DFT results

When TaNbS4 in R3m (1 + 1 superlattice) is calculated with DFT (LDA), the DOS near E$_F$ (about ±0.4 eV) is 0.534 states/eV per atom, the G$_{VRH}$ is 42.39 GPa, the Hill-averaged Young's modulus is 102.6 GPa, the single-crystal elastic constant C11 is 202.4 GPa, the single-crystal elastic constant C12 is 50.53 GPa and the single-crystal elastic constant C13 is 11.33 GPa.

We ran DFT-HSE06 on Mn2VSi in F-43m (remark: doubtful) and found that its DOS near E$_F$ (about ±0.4 eV) is 0.199 states/eV per atom, its spin polarisation in the vicinity of the Fermi level is -76.68 % and its maximum local spin moment is 3.574 Bohr magnetons.

We ran DFT-r2SCAN on Sc2Ru3Co in R-3m and found that its DOS near E$_F$ (about ±0.4 eV) is 0.836 states/eV per atom, its spin polarisation in the vicinity of the Fermi level is -17.67 % and its maximum local spin moment is 1.456 Bohr magnetons.

We ran DFT (LDA) on Pd$_2$Zr$_2$Hf$_2$AgMg in P4mm (SL with (m, n) = (1, 1)) and found that its DOS near E$_F$ (about ±0.4 eV) is 0.550 states/eV per atom.

When FeCrSi$_2$ in Fm$\bar{3}$m is calculated with rSCAN, the DOS near E$_F$ (about ±0.4 eV) is 0.789 states/eV per atom, the spin polarisation in the vicinity of the Fermi level is -79.34 % and the maximum local spin moment is 1.319 Bohr magnetons.

When NiZrGe in Pnma is calculated with optB88-vdW, the DOS near E$_F$ (about ±0.4 eV) is 0.493 states/eV per atom.

When manganese (Mn) in P6/mmm is calculated with DFT-PBEsol, the DOS near E$_F$ (about ±0.4 eV) is 1.181 states/eV per atom.

We ran DFT-PBEsol on NiCrW in Imma and found that its DOS near E$_F$ (about ±0.4 eV) is 1.103 states/eV per atom.